## PtCuGaAl (F-43m)
HSEsol+SOC results
theoretical bandgap energy: 0.00 eV

## C10H14O4Pt (P-1)
rVV10 results
theoretical bandgap energy: 2.23 eV